First-principles data

Ta substituting for Hf next to a S vacancy in free-standing monolayer 1T-HfS2
functional: HSE
remark: such sites, shapes and spins missed their lab check
distance from the Ta atom to its nearest neighbour, S (charge -2): 2.52 Å
Bader charge of the Ta atom (charge -2): 1.34 e

Zn4SeS3 in P-43m, Ta on Zn's site, an ordered alloy
functional: r²SCAN
distance from the Ta atom to its nearest neighbour, S (charge +1): 2.43 Å
displacement of the Ta atom from the lattice site (charge +1): 0.02 Å
distance from the Ta atom to its nearest neighbour, S (charge 0): 2.36 Å
displacement of the Ta atom from the lattice site (charge 0): 0.38 Å
distance from the Ta atom to its nearest neighbour, S (charge -1): 2.46 Å
displacement of the Ta atom from the lattice site (charge -1): 0.36 Å